α-In<sub>2</sub>Se<sub>3</sub>-prototype Al<sub>2</sub>Se<sub>3</sub> bilayer (top layer fourfold side up, bottom layer fourfold side down) sliding from AbBcA BaCcB to AbBcA CbAaC, sites labeled bottom to top, uppercase for anions and lowercase for cations; r2SCAN+rVV10 (remark: not checked against measurements); monolayer 2D elastic constant C11: 108.7 N/m; monolayer 2D elastic constant C12: 34.4 N/m
MoSSe bilayer undergoing AbA BcB → AbA CaC interlayer sliding, layers S-Mo-Se (lower) and Se-Mo-S (upper) counted from the bottom, compressive normal stress of 2 GPa across the layers, letters run bottom to top, capital letters denote anions; LDA (remark: not checked against measurements); monolayer 2D elastic constant C11: 135.2 N/m; monolayer 2D elastic constant C12: 29.4 N/m